Calculated properties

monoclinic HfO2 (space group P21/c), interstitial Ta, net spin 0 μB at charge +3 and 1 μB at charge +2
functional: HISS
remark: the spin is unsure; a lower electronic state was found; the host also self-traps holes; such values missed their lab check
E$_{em}$ for hole capture at q = +2 (vertical, if radiative): 3.01 eV
vertical photoionisation energy for hole release from charge state +3: 5.04 eV